Within PET-OMAD-S (machine-learned potential), ScInN2 in P4/mmm is found to have a Hill-averaged shear modulus GH of 116.5 GPa, an E_Hill of 288.0 GPa, a largest normal-mode wavenumber at the simulation cell's Brillouin-zone center of 523.7 cm⁻¹, a mixing enthalpy with respect to Fm3̄m ScN and Fm3̄m InN of 81.38 meV/atom, a Poisson's ratio (Hill) of 0.236 and a longitudinal sound velocity vl (polycrystalline) of 7.178 km s⁻¹.
cubic BaF₂ in Fm3̄m (-1.5% strain applied along the [110] axis) was studied in DFT (PBEsol), where its E_strain equals 0.942 meV/atom and its uniaxial stress (+ tensile, − compressive) equals -1.002 GPa.